Simulation summary

formula, case, method, smallest Wiberg bond index for carboxy O atoms bound to Si, highest WBI among the bonds from Si to the ligand's carboxyl O atoms, lowest Si–OH WBI, largest Wiberg index between silicon and any coordinated OH⁻
[Si(C₂H₃O₂)₂(OH)₄]²⁻ dianion in the aqueous phase, "octahedral, singlet, ligand bound by 2 carboxyl O; ligand, in any protonation state: acetate", ωB97M-V/SMD//B3LYP-D4 with no outer waters, 0.35, 0.36, 0.58, 0.62